Calculated properties

Task: estimate the optB88-vdW//rev-vdW-DF2 result for the loss of F from Al(CH$_{3}$CH(CH$_{2}$)CH$_{3}$)F* forming Al(CH$_{3}$CH(CH$_{2}$)CH$_{3}$)* and F* over NiAl(100) (Al-terminated) (remark: this method puts whole depositions too far uphill).
Answer: ΔE$_{rxn}$ (species adsorbed separately) -0.40 eV